Simulation summary

Crystal, Case, Theory, Remark, Initial-state Zn 1s binding energy relative to the average for zinc in the defect-free film [eV], Initial-state ΔBE(Zn 1s) vs. the same atom without the defect [eV]
amorphous phase of In-Ga-Zn-O with 3:1:2 cation stoichiometry, "Zn atom (bonded to 4 O; to 5 O without the defect; 2.20 Å from the defect) at an O vacancy (charge +2; the missing O was bonded to 1 In and 3 Zn; nearest metals Zn at 2.2 Å, In at 2.3 Å, Zn at 2.5 Å, Zn at 2.5 Å and Zn at 3.4 Å)", r²SCAN, "not checked against measurements; a learned potential made the glass; without the cell's charged background, about 0.2 eV higher per unit of positive charge; with the core hole its sign may differ", 0.62, 0.79